Calculated properties

| Formula | Symmetry | Method | Volume per atom [Å³ per atom] |
|---|---|---|---|
| LiMnAsO4 | Cmcm | r²SCAN+U | 11.3 |